Computed values

r2SCAN predicts that NbRe₂B (niobium rhenium boride) (space group Cmcm, orthorhombic) has a computed band gap of 0.00 eV.
an optimally tuned hybrid predicts that AlSi4C4N (space group Pmc21) has a computed band gap of 3.74 eV.
r2SCAN predicts that intermetallic Pt₅HgZn₄ (space group P4/mmm, tetragonal) has a computed band gap of 0.00 eV.
HSE06 gives intermetallic K₂InAlSn₄ (space group Cc, monoclinic) a computed band gap of 0.95 eV.
r2SCAN predicts that TlCdSbS3 (space group Pmn21) has a computed band gap of 1.95 eV.
r2SCANh predicts that intermetallic Re₃CoOs (space group P2₁/m, monoclinic) has a computed band gap of 0.00 eV.
HSE06 predicts that chalcopyrite cadmium germanium arsenide has a computed band gap of 0.44 eV. Measurements on it find a band gap of 0.55 eV (chalcopyrite).
HSE06 gives CdGe₂Te₂Br₂ (space group P3̄m1, trigonal) a computed band gap of 0.77 eV.
HSE06 predicts that HgAs₂ (mercury arsenide) (space group I4₁22, tetragonal) has a computed band gap of 0.00 eV.
r2SCANh predicts that Mg₃InSb₅Se₆S₆ (space group Cm, monoclinic) has a computed band gap of 2.02 eV.
HSE06 predicts that Si₃B₂C₆ (space group R3̄c, rhombohedral) has a computed band gap of 2.32 eV.
HSE06 predicts that Mg2Mn3Mo5N10 (space group R3m) has a computed band gap of 1.08 eV.
r2SCAN predicts that Li6Os8Ir7 (space group P-3m1) has a computed band gap of 0.00 eV.
HSE06+D3 predicts that trifluorosulfonium tetrafluoroborate (space group P2₁3, cubic) has a computed band gap of 7.80 eV.
r2SCAN predicts that intermetallic Mo₂Pt (space group Cmcm, orthorhombic) has a computed band gap of 0.00 eV.
HSE06 gives Li2SiO3 (space group Cmc21) a computed band gap of 7.17 eV.